Simulation summary

When KLiMnO3 [C2/m] is calculated with the learned potential PET-OMATPES, at its own relaxed structure and not DFT's, the volume after relaxation with a machine-learning potential only is 12.83 Å^3/atom, the formation energy (MLIP relaxation, no DFT) is -2.023 eV/atom and the energy above the convex hull after relaxation with a machine-learned potential alone is 87 meV per atom.

When MnTiO4 [I41/a] is calculated with r²SCAN+U, the largest altermagnetic splitting between spin-up and spin-down bands is 0.24 eV, the average altermagnetic spin splitting is 0.031 eV and the energy of the lowest non-altermagnetic order relative to the lowest altermagnetic order is 0.8 meV per magnetic atom.

We ran rev-vdW-DF2 on LiBrO4 [P2/c] and found that its volumetric mass density is 3.96 g/cm³ and its energy relative to competing phases is 429 meV per atom.

We ran DFT-r2SCAN on IrTe3 [R-3c] and found that its volume per atom is 25.2 Å^3/atom.

We ran DFT-PBE on PtSnSe [Pca2_1] and found that its formation energy from the elements is -0.56 eV/atom.

We ran DFT-r2SCAN on Mn2PdGe [P4/mmm] and found that its volume per atom is 14.8 Å^3/atom.

We ran DFT-HSE06 on 2H-barium manganite [P6_3/mmc] and found that its formation energy from the elements is -2.31 eV/atom.

We ran DFT-r2SCAN on Ca2Zn2HfN4 [C2/m] and found that its magnetic moment per atom is 0.00 Bohr magnetons per atom.